| formula | case | method | remark | adsorption-induced change in the spin magnetic moment of the ferromagnetic slab [μB per molecule] |
|---|---|---|---|---|
| bare Co(0001) surface | ordered monolayer of the carboxylic acid C11H5F17O2 (R-COOH → RCOO* + ½ H2, R = 1H,1H,2H,2H-perfluorodecyl), 2.72 molecules per nm², 1 per cell | rev-vdW-DF2 | not checked against measurements; uncertain by about 0.2 μB | -0.1 |